GGA-PBEsol run on Mo6SbTe8 [R-3] finished: volume = 24 Å³/atom